Calculations on positive charge carriers (holes) in thallium chloroplatinate in Fm-3m with HSE06 + spin-orbit coupling yield a thermopower S with 1e+18 carriers/cm³ at 300 K of 745 μV K⁻¹, a thermopower S with 1e+19 carriers/cm³ at 300 K of 547 μV K⁻¹, a thermopower S with 1e+20 carriers/cm³ at 300 K of 349 μV K⁻¹ and a thermopower S with 1e+21 carriers/cm³ at 300 K of 155 μV K⁻¹. With r²SCAN+rVV10 shifted to the HSE06 gap, we obtain for C<sub>26</sub>H<sub>18</sub>N<sub>8</sub>O<sub>6</sub> in P-1 an index of refraction n for 589 nm light of 1.61 and an absorption coefficient at 589 nm from direct transitions of 9.0 per μm. Calculations on Li<sub>2</sub>FePd<sub>3</sub>O<sub>8</sub> in R-3m with r2SCAN yield a Curie point T<sub>c</sub> of 105 K, a magnetic transition temperature (MFA) of 122 K, a Weiss temperature θ<sub>W</sub> of 122 K, a spin-wave stiffness constant D of 145 meV Å² and an exchange stiffness coefficient of 1.5 pJ/m. With r2SCAN, we obtain for CaIr<sub>3</sub>Si<sub>2</sub> in P6/mmm a magnitude of e²qQ/h at the Ir site of 276 MHz and a highest Ir NQR frequency of 139 MHz. Calculations on a N antisite on the F site in thorium nitride fluoride in R-3m (in the growth that favours it most) with r²SCAN with HSE06 band edges yield a formation energy at the VBM for charge state -2 of 3.71 eV. Calculations on amorphous Al0.9Mg0.1O1.45 on SiGe with r2SCAN (remark: a learned potential made the glass; this method failed its lab check) yield a gate dielectric density of 3.007 g/cc and an electronic contribution to the insulator's dielectric constant of 2.719. Calculations on SrMnCoP<sub>2</sub> in I-4m2 with r²SCAN + spin-orbit coupling yield a m<sub>orb</sub>(Sr) for M ∥ c of -0.003 μ_B, a m<sub>orb</sub>(Mn) for M ∥ c of 0.007 μ_B, a m<sub>orb</sub>(Sr) for M ∥ a of -0.002 μ_B and a m<sub>orb</sub>(Mn) for M ∥ a of 0.016 μ_B. Calculations on Ti<sub>6</sub>GaSn in Pm-3 with r2SCAN yield a Weiss temperature θ<sub>W</sub> of -6.9 K. Calculations on holes in Rb2ThF6 in P-62m with HSE06 + spin-orbit coupling (remark: The holes are so heavy that they may hop rather than move in bands, which the calculation assumes) yield a (S²σ/τ)_max at T = 300 K of 7.1 ×10¹⁰ W/(m K² s), a (S²σ/τ)_max at T = 600 K of 8.6 ×10¹⁰ W/(m K² s) and a (S²σ/τ)_max at T = 900 K of 9.5 ×10¹⁰ W/(m K² s). Calculations on Zr2Cr3Ru in Cmcm with r2SCAN yield a Curie point T<sub>c</sub> of 786 K, a spin-wave stiffness constant D of 722 meV Å² and an exchange stiffness coefficient of 6.8 pJ/m. Calculations on interstitial Si in rutile TiO2 in P42/mnm with r²SCAN with HSE06 band edges (remark: further charges may be stable) yield a transition level ε(3+/4+) measured from the VBM of 3.26 eV and a transition level ε(3+/4+) measured down from the CBM of 0.12 eV. With r²SCAN + spin-orbit coupling, we obtain for Ni7Rh2Pd in P-1 an orbital moment per Rh atom for M ∥ [1 0.30 −0.04] of 0.055 μ_B, an orbital moment per Pd atom for M ∥ [1 0.30 −0.04] of 0.019 μ_B, an orbital moment per Rh atom for M ∥ [−0.61 1 −0.63] of 0.054 μ_B and an orbital moment per Pd atom for M ∥ [−0.61 1 −0.63] of 0.025 μ_B. Calculations on Pd<sub>4</sub>Au<sub>4</sub>Bi in I4/mmm with r2SCAN yield a magnitude of e²qQ/h at the Au site of 118 MHz and a highest Au NQR frequency of 59.2 MHz. With r2SCAN, we obtain for Y<sub>6</sub>IrSe<sub>3</sub>S<sub>2</sub> in C2/m a V<sub>zz</sub>(Ir) of -29.6 ×10²¹ V/m², an asymmetry parameter of the electric field gradient at Ir of 0.30, a magnitude of e²qQ/h at the Ir site of 583 MHz and a highest Ir NQR frequency of 296 MHz. With r2SCAN, we obtain for Ba<sub>5</sub>Pt in Cm a V<sub>zz</sub>(Pt) of -13.8 ×10²¹ V/m² and an asymmetry parameter of the electric field gradient at Pt of 0.18. With r²SCAN+U, we obtain for Eu<sub>3</sub>(SeO<sub>3</sub>)<sub>2</sub>Cl<sub>2</sub> in C2 a Weiss temperature θ<sub>W</sub> of 2.0 K. Calculations on C18H26F12HgN2P2S2 in P-1 with r²SCAN+rVV10 yield a V<sub>zz</sub>(Hg) of -75.9 ×10²¹ V/m² and an asymmetry parameter of the electric field gradient at Hg of 0.25. With r²SCAN+U, we obtain for BaEu<sub>2</sub>CoO<sub>5</sub> in Immm an average Ba Bader charge of 1.55 e, an average Eu Bader charge of 1.94 e, an average Co Bader charge of 1.39 e and an average O Bader charge of -1.37 e. With r2SCAN, we obtain for Ca<sub>3</sub>Al<sub>2</sub>Ge<sub>3</sub>O<sub>12</sub> garnet (at 300 K) a frequency ω at which the normalized cumulative κ<sub>L</sub> reaches 50% of 62 cm^-1 and a frequency ω at which the normalized cumulative κ<sub>L</sub> reaches 90% of 144 cm^-1. With r²SCAN + spin-orbit coupling, we obtain for Zr<sub>2</sub>FeIr in P4/mmm a magneto-crystalline anisotropy energy density K<sub>MCA</sub> of 0.19 MJ/m³ and a magnetic anisotropy energy (MAE) of 0.082 meV per magnetic atom. With r²SCAN with HSE06 band edges, we obtain for a W dopant on a Nb site in fergusonite lutetium orthoniobate in C2/c a no-phonon line energy for hole trapping by the defect in charge state 0 of 4.01 eV. With r²SCAN with HSE06 band edges, we obtain for a native Ba interstitial in BaIn<sub>2</sub>O<sub>4</sub> in P2<sub>1</sub>/c (in the growth that favours it most) (remark: further charges may be stable) a formation energy at the VBM for charge state +2 of -0.77 eV. With r²SCAN+rVV10 with HSE06 band edges, we obtain for monolayer Bi2Te3 on RhTe2 (remark: this method failed a lab check: a barrier's change between two contacts, against spectra) a Schottky barrier height for electrons of -0.374 eV and a Schottky barrier height for holes of 0.812 eV. With r²SCAN + spin-orbit coupling, we obtain for Cs<sub>2</sub>EuI<sub>4</sub> in I4/mmm a magneto-crystalline anisotropy energy density K<sub>MCA</sub> of 0.087 MJ/m³ and a magnetic anisotropy energy (MAE) of 0.20 meV per magnetic atom.